First-principles data

| compound | symmetry | system | theory | remark | substitution energy E_sub [eV] |
|---|---|---|---|---|---|
| TaRe | Cmmm | Mo substituting for Re, 1 in 16 | PET-OMat-S (machine-learned potential) | - | -0.05 |
| FePd | R-3m | cobalt-for-iron substitution (Co_{Fe}), 1/16 substitution | DFT (PBE) | - | 0.02 |
| TiSiO4 | P2 | Sb substituting for Ti (site 2 of 2), 1 in 6 | MACE-MPA-0 (machine-learned potential) | - | 6.24 |
| In2YAlN4 | Pm | zinc-for-yttrium substitution (Zn_{Y}), 1/4 substitution | DFT (PBEsol) | - | 4.49 |
| ordered Cd0.5Zn0.5O | P3m1 | tin-for-cadmium substitution (Sn_{Cd}) (site 2 of 2), 1/8 substitution | DFT (PBE) | doubtful: it includes the strain energy of another functional's geometry | -0.80 |
| Al4N3P | P3m1 | S substituting for P, 1 in 4 | PBE+D3 | doubtful: it includes the strain energy of another functional's geometry | -0.69 |
| Ag5Pb2O6 | P-31m | copper-for-silver substitution (Cu_{Ag}) (3-fold site), 1/10 substitution | DFT (PBEsol) | - | -0.27 |
| TaNb5N6 | Cm | molybdenum-for-niobium substitution (Mo_{Nb}) (site 1 of 5), 1/15 substitution | SevenNet-0 (machine-learned potential) | - | 1.99 |
| tetragonal HfO2 | - | fluorine-for-oxygen substitution (F_{O}), 1/16 substitution | DFT (PBEsol) | - | 2.22 |
| ordered AlSb0.25As0.75 | P-43m | phosphorus-for-antimony substitution (P_{Sb}), 1/4 substitution | PET-OMat-S (machine-learned potential) | - | -1.16 |
| WGeSi | I4mm | bismuth-for-germanium substitution (Bi_{Ge}), 1/9 substitution | PET-MAD-S 1.6 (machine-learned potential) | - | 3.28 |
| CaCu2O3 | Pmmn | lithium-for-copper substitution (Li_{Cu}), 1/8 substitution | SevenNet-l3i5 (machine-learned potential) | - | -2.11 |
| Sc5GaN6 | C2/m | magnesium-for-scandium substitution (Mg_{Sc}) (site 1 of 3), 1/10 substitution | DFT (PBEsol) | - | 3.47 |
| ordered Ge1.5Si1.5N4 | R3 | gallium-for-silicon substitution (Ga_{Si}), 1/6 substitution | MACE-MPA-0 (machine-learned potential) | - | 2.14 |
| 1T-HfS2 | P-3m1 | chlorine-for-sulfur substitution (Cl_{S}), -3% biaxial strain in the (0001) plane, 1/18 doping | PBE+D3(BJ) | - | -0.28 |
| Ge2Si3 | Cm | P substituting for Si (site 4 of 6), 1 in 18 | PBE+rVV10L | doubtful: it includes the strain energy of another functional's geometry | 0.34 |